Computed values

When Ir7SbSi10 (P1, #1) (distant dopant pair) is calculated with SCAN+rVV10 (remark: doubtful: the cells may differ in a second way, such as a distortion that only some of them made, so their differences needn't come from the stated change), the near-Fermi-level density of states (DOS, window half-width ≈ 0.4 eV) is 0.227 states/eV per atom.